amorphous form of InGaZnO4, O atom (bonded to 1 In, 2 Ga and 1 Zn at 1.88 to 2.29 Å), defect-free quenched configuration #7
functional: r2SCAN with semicore states
remark: such values missed their lab check; a learned potential made the glass
¹⁷O NMR quadrupolar coupling parameter C_Q: -3.04 MHz